First-principles data

[r2SCAN ΔSCF on r2SCAN+rVV10 geometries] hydroxylated anatase TiO2(001) at a terminal OH coverage of 4.7 nm⁻², Hf atom (bonded to 4 O, and to 2 O of the surface) of intact adsorbed Hf(OMe)4, surface coverage 0.78 nm⁻² (remark: not checked against measurements; the real surface's full reconstruction is left out; less sure for a transition metal in a compound): core-level Hf 4f7/2 binding-energy shift (relative to Hf bonded to 4 O in gaseous Hf(OMe)4) = 0.73 eV, initial-state part of the Hf 4f7/2 shift (relative to Hf bonded to 4 O in gaseous Hf(OMe)4) = 2.19 eV, final-state (screening) part of the Hf 4f7/2 shift (relative to Hf bonded to 4 O in gaseous Hf(OMe)4) = -1.46 eV
[r2SCAN] C1 Mo2 [Pbcn, #60], one F atom captured by the C monovacancy (remark: not checked against measurements): log10 of the vacancies per host atom needed to trap half of the F (100 °C) = -9.4, log10 of the vacancies per host atom needed to trap half of the F (400 °C) = -5.1, log10 of the vacancies per host atom needed to trap half of the F (800 °C) = -3.0
[PBEsol] Ti/Rh(111) (single adatom, 3% biaxial compression) (remark: not checked against measurements): hopping diffusion barrier in the easiest direction = 0.263 eV
[G0W0@ωB97X-D3(BJ)//ωB97X-D3(BJ)] gaseous 4-MeOC6H4NH2, name: 4-methoxyaniline (remark: not checked against measurements): binding energy of occupied level 19 (counted from the highest, with levels of like energy grouped) = 22.1 eV, binding energy of occupied level 20 (counted from the highest, with levels of like energy grouped) = 23.5 eV, binding energy of occupied level 21 (counted from the highest, with levels of like energy grouped) = 25.9 eV, binding energy of occupied level 22 (counted from the highest, with levels of like energy grouped) = 28.3 eV, binding energy of occupied level 23 (counted from the highest, with levels of like energy grouped) = 32.2 eV